DFT results

With HSE, we obtain for a neutral Si vacancy in Cu2MnSiS4 (space group I-42m) (32-atom cell, from the pure elements) (remark: doubtful: it includes the strain energy of another functional's geometry) a defect formation energy of 5.97 eV.

Calculations on the (100) surface of CoCuAl (space group P21/m) (15.4 Å film) with r²SCAN yield a mean distance to the nearest neighbour of 2.461 Å, a distance between the film's outermost nuclei of 14.30 Å and a shortest distance between two atoms of 2.418 Å.

With r²SCAN, we obtain for a neutral Sr-site vacancy (V<sub>Sr</sub>) (4-fold site) in rhombohedral Sr<sub>3</sub>Ta<sub>2</sub>O<sub>8</sub> (space group #166) (52 atoms per supercell) (remark: doubtful: the cell's symmetry or starting geometry may have kept it from a lower structure) a largest spin moment on one atom of 0.432 μB.

With HSE, we obtain for a tetragonal PtNi<sub>2</sub>(001) slab (space group #141) (22.0 Å slab) (remark: doubtful: it includes the strain energy of another functional's geometry) a surface energy of 1.11 J/m2.

With mBEEF, we obtain for a monoclinic GeSi<sub>5</sub>(010) slab (space group #11) (5.8 Å layer with hydrogen surface passivation) an electron affinity of 3.37 eV.

Calculations on a tetragonal Mg<sub>2</sub>Rh<sub>3</sub>In(101) slab (space group #123) (11.9 Å slab) with r²SCAN yield a mean distance to the nearest neighbour of 2.646 Å, a distance between the film's outermost nuclei of 10.62 Å and a shortest distance between two atoms of 2.590 Å.

Calculations on NaSr2Pb2B3N6 (space group Fmmm) with GGA-PBEsol (remark: doubtful) yield a hole mass (harmonic mean over directions) of 0.542 m_e.

Calculations on a tetragonal Li<sub>2</sub>BaAs<sub>2</sub>(100) slab (space group #139) (11.2 Å slab) with TM (remark: doubtful: it includes the strain energy of another functional's geometry) yield a surface energy of 0.98 J/m2.

Calculations on the (11-20) surface of Sr2AuN (space group R3m, #160) (film thickness 3.8 Å) with HSE yield a theoretical smallest direct gap of 1.500 eV.

Calculations on the (11-20) surface of Rb3OI (space group P63/mmc) (11.6 Å film) with HSE yield a theoretical smallest direct gap of 1.417 eV.

Calculations on substitutional Sn on the Ir site (Sn<sub>Ir</sub>) in tetragonal Ba<sub>2</sub>IrO<sub>4</sub> (space group #139) (site fraction 1/5) with r²SCAN yield a density of states within about 0.4 eV of the Fermi level of 0.378 states/eV per atom.

With ωB97X, we obtain for substitutional Re on the Bi site (Re<sub>Bi</sub>) (site 1 of 2) in monoclinic SrBi<sub>2</sub>O<sub>4</sub> (space group #12) (site fraction 1/8) a theoretical gap between filled and empty levels of 5.746 eV.